First-principles data

Compound & Case & Functional & Result \\
\hline
gaseous Mg(NH2)(OtBu) & name: amido(tert-butoxo)magnesium & ωB97X-D3(BJ) & internuclear separation R(Mg–N) 1.886 Å; internuclear separation R(Mg–O) 1.767 Å; θ(N–Mg–O) 180 deg \\
gaseous Mg(iPr-amd) & name: (N,N'-diisopropylacetamidinato)magnesium & ωB97X-D3(BJ) & r(Mg-N) (center to ligand) 2.063 Å; bond angle ∠(N–Mg–N) 66 deg \\
gaseous Mg(NH2)(OiPr)⁺ & doublet, cation of: amido(isopropoxo)magnesium & ωB97X-D3(BJ) & internuclear separation R(Mg–N) 2.093 Å; internuclear separation R(Mg–O) 1.718 Å; θ(N–Mg–O) 177 deg \\
gaseous Mg(NMe2)(OH)⁻ & doublet, anion of: (dimethylamido)(hydroxo)magnesium & ωB97X-D3(BJ) & internuclear separation R(Mg–N) 1.964 Å; internuclear separation R(Mg–O) 1.881 Å; θ(N–Mg–O) 119 deg \\